When Tl on Si's site at the 90° Shockley partial in Si in Fd-3m (Burgers vector 1/6⟨112⟩, line along ⟨110⟩, glide plane (111), core structure: glide set, with the double-period reconstruction, one defect per 15.4 Å of line) is calculated with r2SCAN meta-GGA, the distance between thallium and its closest atom in the bulk, charge -1 is 2.53 Å and the Lowdin charge of Tl, bulk defect in charge state -1 is -0.22 e.